Calculated properties

Within r²SCAN + Boltzmann transport with a constant relaxation time, SrPtIn<sub>4</sub> (Cmcm) (structure optimized with r2SCAN, axes chosen so that b > c > a) (remark: this method missed its lab check on Hall coefficients for a constant mean free path; a component's sign depends on the scattering that is assumed) is found to have an ordinary Hall coefficient R<sub>0</sub> at 295 K in a weak field parallel to a (negative for electron-like carriers) of 1.07 ×10⁻¹⁰ m³/C, an ordinary Hall coefficient R<sub>0</sub> at 295 K in a weak field parallel to b (negative for electron-like carriers) of 0.258 ×10⁻¹⁰ m³/C, a low-field ordinary Hall coefficient R<sub>H</sub> at 295 K for B ∥ c of 2.40 ×10⁻¹⁰ m³/C and a directional mean of the ordinary Hall coefficient for ω<sub>cτ</sub> ≪ 1 at 295 K (R<sub>H</sub> < 0 for electrons) of 1.24 ×10⁻¹⁰ m³/C.
Within LAK + Boltzmann transport with a constant mean free path, TaNiTe2 (Pmna) (r2SCAN structure, axes c < b < a) (remark: the same calculation in r2SCAN missed its lab check; without dispersion, so weakly bound layers or chains may lie too far apart; so anisotropic that a polycrystal's value can lie far from the mean) is found to have an ordinary Hall coefficient R<sub>0</sub> at 295 K in a weak field parallel to a (negative for electron-like carriers) of -9.77 ×10⁻¹⁰ m³/C, an ordinary Hall coefficient R<sub>0</sub> at 295 K in a weak field parallel to b (negative for electron-like carriers) of 11.5 ×10⁻¹⁰ m³/C, a low-field ordinary Hall coefficient R<sub>H</sub> at 295 K for B ∥ c of -16.8 ×10⁻¹⁰ m³/C and a directional mean of the ordinary Hall coefficient for ω<sub>cτ</sub> ≪ 1 at 295 K (R<sub>H</sub> < 0 for electrons) of -5.04 ×10⁻¹⁰ m³/C.